## monoclinic Li2MnSnS4 in Pc
DFT-PBE results
volume per atom: 22 A^3/atom

## tetragonal MgRh2Ge in I4/mmm
DFT-r2SCAN results
volume per atom: 14 A^3/atom